Simulation summary

With r2SCAN with HSE06 band edges, we obtain for an aluminum self-interstitial (Alᵢ) in CuPt-ordered Ga₀.₅Al₀.₅As (in the growth that favours it most) a formation energy ΔE_f with the Fermi level at the center of the bandgap of 2.53 eV.
Calculations on molybdenum at the arsenic position (Mo_As) in titanium pyroarsenate (space group C2/c) (in the growth that favours it most) with r2SCAN with HSE06 band edges (remark: further charges may be stable) yield a formation energy ΔE_f with the Fermi level at the center of the bandgap of -0.23 eV.
Calculations on Mn on Cd's site in CaAl2Si2-type BaCd2As2 (space group P-3m1) (in the growth that favours it most) with r2SCAN+rVV10 with HSE06 band edges yield a formation energy ΔE_f with the Fermi level at the center of the bandgap of 0.31 eV.
With r2SCAN with HSE06 band edges, we obtain for titanium at the tantalum position (Ti_Ta) in scandium tantalate (space group Pnc2) (in the growth that favours it most) a formation energy ΔE_f with the Fermi level at the center of the bandgap of 0.17 eV.
Calculations on tungsten at the niobium position (W_Nb) in Mg₄Nb₂O₉ (space group P3̄c1) (in the growth that favours it most) with r2SCAN with HSE06 band edges yield a formation energy ΔE_f with the Fermi level at the center of the bandgap of -0.82 eV.
With r2SCAN with HSE06 band edges, we obtain for S on N's site in baddeleyite-type NbON (space group P21/c) (in equilibrium with the phases into which the crystal would decompose) (remark: further charges may be stable) a formation energy ΔE_f with the Fermi level at the center of the bandgap of 2.02 eV.
Calculations on lanthanum at the barium position (La_Ba) in BaBe₂Si₂O₇ (space group Pmn2₁) (in the growth that favours it most) with r2SCAN with HSE06 band edges (remark: further charges may be stable) yield a formation energy ΔE_f with the Fermi level at the center of the bandgap of 0.08 eV.
With r2SCAN with HSE06 band edges, we obtain for chlorine at the oxygen position (Cl_O) in monoclinic strontium metaniobate (site 4e at 0.25 0.14 0.37, in the growth that favours it most) (remark: further charges may be stable) a formation energy ΔE_f with the Fermi level at the center of the bandgap of 0.07 eV.
With r2SCAN with HSE06 band edges, we obtain for Fe on Ga's site in Ca6GaN5 (space group P63/mcm) (in the growth that favours it most) (remark: further charges may be stable) a formation energy ΔE_f with the Fermi level at the center of the bandgap of -0.84 eV.
With r2SCAN with HSE06 band edges, we obtain for a sulfur antisite on the oxygen site (S_O) in Y₂OS₂ (space group P2₁/c) (in the growth that favours it most) a formation energy ΔE_f with the Fermi level at the center of the bandgap of 1.58 eV.
With r2SCAN with HSE06 band edges, we obtain for a copper antisite on the bismuth site (Cu_Bi) in Bi₂CuSbO₆ (space group P2₁/c) (in the growth that favours it most) a formation energy ΔE_f with the Fermi level at the center of the bandgap of 0.18 eV.
With r2SCAN with HSE06 band edges, we obtain for La on Ba's site in BaSr2F6 (space group I4/mmm) (in the growth that favours it most) (remark: further charges may be stable) a formation energy ΔE_f with the Fermi level at the center of the bandgap of -2.93 eV.
With r2SCAN with HSE06 band edges, we obtain for Lu on W's site in Lu2WO6 (space group P212121) (in the growth that favours it most) (remark: further charges may be stable) a formation energy ΔE_f with the Fermi level at the center of the bandgap of 3.81 eV.
Calculations on chlorine at the oxygen position (Cl_O) in M'-type lutetium tantalate (site 4g at 0.25 0.08 0.59, in the growth that favours it most) with r2SCAN with HSE06 band edges (remark: further charges may be stable) yield a formation energy ΔE_f with the Fermi level at the center of the bandgap of 1.01 eV.
Calculations on oxygen at the chlorine position (O_Cl) in Sr₂(CN₂)Cl₂ (space group C2/m) (in the growth that favours it most) with r2SCAN with HSE06 band edges yield a formation energy ΔE_f with the Fermi level at the center of the bandgap of 1.81 eV.
With r2SCAN with HSE06 band edges, we obtain for lanthanum at the calcium position (La_Ca) in Ca₄NiO₆ (space group R3̄c) (site 18e at 0.37 0 0.25, in equilibrium with the phases into which the crystal would decompose) (remark: further charges may be stable) a formation energy ΔE_f with the Fermi level at the center of the bandgap of 0.31 eV.
Calculations on interstitial H in Ba2AlNbO6 (space group Fm-3m) (in the growth that favours it most) with r2SCAN with HSE06 band edges (remark: further charges may be stable) yield a formation energy ΔE_f with the Fermi level at the center of the bandgap of 0.90 eV.
With r2SCAN with HSE06 band edges, we obtain for chlorine at the oxygen position (Cl_O) in barium zirconate (space group R3̄c) (in the growth that favours it most) (remark: further charges may be stable) a formation energy ΔE_f with the Fermi level at the center of the bandgap of 0.85 eV.
Calculations on chlorine at the oxygen position (Cl_O) in rhombohedral dysprosium oxyfluoride (in the growth that favours it most) with r2SCAN with HSE06 band edges yield a formation energy ΔE_f with the Fermi level at the center of the bandgap of 0.68 eV.
Calculations on Ga on Zn's site in AgZn2GaO4 (space group I-42m) (in equilibrium with the phases into which the crystal would decompose) with r2SCAN with HSE06 band edges (remark: further charges may be stable) yield a formation energy ΔE_f with the Fermi level at the center of the bandgap of 0.17 eV.
Calculations on vanadium at the tellurium position in Ba₂SrTeO₆ (space group R3̄) (in the growth that favours it most) with r2SCAN with HSE06 band edges (remark: further charges may be stable) yield a formation energy ΔE_f with the Fermi level at the center of the bandgap of 1.08 eV.
Calculations on chlorine at the oxygen position (Cl_O) in calcium scandate (space group Fd3̄m) (in the growth that favours it most) with r2SCAN with HSE06 band edges (remark: further charges may be stable) yield a formation energy ΔE_f with the Fermi level at the center of the bandgap of -0.64 eV.
Calculations on silicon at the vanadium position (Si_V) in LiVO₂(TeO₃) (space group P2₁2₁2₁) (in the growth that favours it most) with r2SCAN with HSE06 band edges yield a formation energy ΔE_f with the Fermi level at the center of the bandgap of 1.62 eV.
With r2SCAN with HSE06 band edges, we obtain for a fluorine antisite on the selenium site (F_Se) in lanthanum fluoride selenide (space group P6₃/mmc) (in the growth that favours it most) (remark: further charges may be stable) a formation energy ΔE_f with the Fermi level at the center of the bandgap of 0.20 eV.